DFT results

## ε-hafnium(II) hydride (100) surface, 6.9 Å thick film
PET-MAD-S 1.6 (machine-learned potential) results
surface energy: 2.0 J/m²

## Ti$_2$ZrC$_3$ (P$\bar{3}$m1), neutral vacancy on the C sublattice (next to 3 Ti and 3 Zr), 24-atom host supercell, chemical potentials taken from the elemental phases
optB86b-vdW results
remark: doubtful: it includes the strain energy of another functional's geometry
defect formation energy: 1.2 eV